DFT results

With RPBE + dilute-defect thermodynamics, we obtain for calcium monosilicide (#63) (Ca excess of 0.2 at.%) (remark: the same calculation in r2SCAN missed its lab check on diffusion in compounds) an effective activation energy at 300 °C of diffusion by the Ca vacancy, formation plus migration (along a) of 3.62 eV and an effective activation energy at 300 °C of diffusion by the Ca interstitial, formation plus migration (along a) of 3.15 eV.